| compound | symmetry | system | theory | substitutional energy [eV] |
|---|---|---|---|---|
| D022 NbPd3 | I4/mmm | vanadium replacing palladium (site 2 of 2), 1 in every 27 substituted | DFT-PBEsol | 1.4 |